Compound; Case; Method; Remark; Result
the gas-phase reaction SeHMe → SeMe + H; -; PBE0-D3(BJ); -; "bond dissociation enthalpy at 298 K 305.6 kJ/mol; ΔS_rxn at 298 K and 1 bar 101 J/(mol K)"
gas-phase reaction Pd(acac)2 → Pd(acac) + acac; acac: acetylacetonato; ωB97M(2)//PBE0-D3(BJ); not checked against measurements; bond dissociation enthalpy at 298 K 358.1 kJ/mol
gas-phase reaction In(OAc) → In + OAc; -; ωB97M(2)//PBE0-D3(BJ); "not checked against measurements; spin-orbit coupling is treated only roughly"; bond dissociation enthalpy at 298 K 427.8 kJ/mol
gas-phase reaction W(CO)5 → W(CO)4 + CO; -; CCSD(T)//PBE0-D3(BJ); -; bond dissociation enthalpy at 298 K 174.9 kJ/mol
the gas-phase reaction ZnMe2(NMe3) → ZnMe2 + NMe3; -; ωB97M-V//PBE0-D3(BJ); not checked against measurements; "bond dissociation enthalpy at 298 K 39.0 kJ/mol; ΔG_r at 298 K and 1 bar -3 kJ/mol; ΔG_r at 500 K and 1 bar -32 kJ/mol; ΔG_r at 700 K and 1 bar -60 kJ/mol"
the gas-phase reaction ZnEt2(AsH3) → ZnEt2 + AsH3; -; CCSD(T)//PBE0-D3(BJ); "not checked against measurements; a ligand is only loosely held"; bond dissociation enthalpy at 298 K 10.8 kJ/mol
gas-phase reaction Si(OMe)4 → Si(OMe)3 + OMe; -; CCSD(T)//PBE0-D3(BJ); not checked against measurements; bond dissociation enthalpy at 298 K 525.5 kJ/mol
the gas-phase reaction HfCp2Br2 → HfCp2Br + Br; -; r2SCAN-D4//PBE0-D3(BJ); not checked against measurements; bond dissociation enthalpy at 298 K 377.0 kJ/mol
the gas-phase reaction Ru(hfac)2 → Ru(hfac) + hfac; hfac: hexafluoroacetylacetonato; ωB97M(2)//PBE0-D3(BJ); "not checked against measurements; a ground state's spin is unsure"; bond dissociation enthalpy at 298 K 456.1 kJ/mol
gas-phase reaction GeMe2Cl2 → GeMe2Cl + Cl; -; ωB97M-V//PBE0-D3(BJ); -; "bond dissociation enthalpy at 298 K 416.3 kJ/mol; ΔG_r at 298 K and 1 bar 373 kJ/mol; ΔG_r at 500 K and 1 bar 344 kJ/mol; ΔG_r at 700 K and 1 bar 315 kJ/mol"
gas-phase reaction MoCl3(NH2)2 → MoCl2(NH2)2 + Cl; -; ωB97M-V//PBE0-D3(BJ); -; "bond dissociation enthalpy at 298 K 271.1 kJ/mol; ΔG_r at 298 K and 1 bar 224 kJ/mol; ΔG_r at 500 K and 1 bar 193 kJ/mol; ΔG_r at 700 K and 1 bar 161 kJ/mol"
gas-phase reaction La(OSiMe3)3 → La(OSiMe3)2 + OSiMe3; -; ωB97M-V//PBE0-D3(BJ); not checked against measurements; "bond dissociation enthalpy at 298 K 533.7 kJ/mol; ΔG_r at 298 K and 1 bar 476 kJ/mol; ΔG_r at 500 K and 1 bar 433 kJ/mol; ΔG_r at 700 K and 1 bar 390 kJ/mol"
the gas-phase reaction YCp3(CO) → YCp3 + CO; -; ωB97M-V//PBE0-D3(BJ); not checked against measurements; "bond dissociation enthalpy at 298 K 38.8 kJ/mol; ΔG_r at 298 K and 1 bar -3 kJ/mol; ΔG_r at 500 K and 1 bar -33 kJ/mol; ΔG_r at 700 K and 1 bar -62 kJ/mol"
gas-phase reaction ScH3 → ScH2 + H; -; r2SCAN-D4//PBE0-D3(BJ); not checked against measurements; bond dissociation enthalpy at 298 K 284.9 kJ/mol
gas-phase reaction Sc(hfac)3 → Sc(hfac)2 + hfac; hfac: hexafluoroacetylacetonato; ωB97M(2)//PBE0-D3(BJ); "not checked against measurements; the functionals disagree widely"; bond dissociation enthalpy at 298 K 480.8 kJ/mol
the gas-phase reaction Cu(dmamp) → Cu + dmamp; dmamp: 1-dimethylamino-2-methyl-2-propoxo; r2SCAN-D4//PBE0-D3(BJ); not checked against measurements; bond dissociation enthalpy at 298 K 279.7 kJ/mol
the gas-phase reaction P(NCO)3 → P(NCO)2 + NCO; -; PBE0-D3(BJ); not checked against measurements; "bond dissociation enthalpy at 298 K 347.4 kJ/mol; ΔS_rxn at 298 K and 1 bar 172 J/(mol K)"
the gas-phase reaction ScCl2(NEt2) → ScCl2 + NEt2; -; PBE0-D3(BJ); not checked against measurements; "bond dissociation enthalpy at 298 K 362.8 kJ/mol; ΔS_rxn at 298 K and 1 bar 182 J/(mol K)"
the gas-phase reaction AlMeCl2(NMe3) → AlMeCl2 + NMe3; -; ωB97M-V//PBE0-D3(BJ); this method missed its lab check; "bond dissociation enthalpy at 298 K 157.1 kJ/mol; ΔG_r at 298 K and 1 bar 105 kJ/mol; ΔG_r at 500 K and 1 bar 70 kJ/mol; ΔG_r at 700 K and 1 bar 36 kJ/mol"
gas-phase reaction SiMe3(OSiH3) → SiMe2(OSiH3) + Me; -; CCSD(T)//PBE0-D3(BJ); -; bond dissociation enthalpy at 298 K 391.6 kJ/mol
the gas-phase reaction HfCl(NMe2)3 → HfCl(NMe2)2 + NMe2; -; r2SCAN-D4//PBE0-D3(BJ); not checked against measurements; bond dissociation enthalpy at 298 K 376.0 kJ/mol
gas-phase reaction TaF3Cl2 → TaF2Cl2 + F; -; PBE0-D3(BJ); -; "bond dissociation enthalpy at 298 K 538.1 kJ/mol; ΔS_rxn at 298 K and 1 bar 146 J/(mol K)"
the gas-phase reaction Ti(SiH3)Cl3 → Ti(SiH3)Cl2 + Cl; -; r2SCAN-D4//PBE0-D3(BJ); -; bond dissociation enthalpy at 298 K 443.3 kJ/mol
gas-phase reaction HfEt → Hf + Et; -; ωB97M(2)//PBE0-D3(BJ); "not checked against measurements; spin-orbit coupling is treated only roughly"; bond dissociation enthalpy at 298 K 232.1 kJ/mol